an optimally tuned hybrid (PBE-based, with a spin-orbit correction) run on rutile GeO2 finished: calculated optimally tuned hybrid-functional separation between the lowest direct gap and the fundamental gap = 0.00 eV